1. ZnMnS2 (zinc manganese sulfide) (space group P-4m2, no. 115): DFT (r2SCAN) density 3.75 g/cc, decomposition energy ΔEd (compound minus competing phases) 10 meV atom⁻¹, E_coh 3.68 eV/atom
2. intermetallic Co5Pt2 (space group C2/m, no. 12): DFT (r2SCAN) formation enthalpy -0.07 eV/atom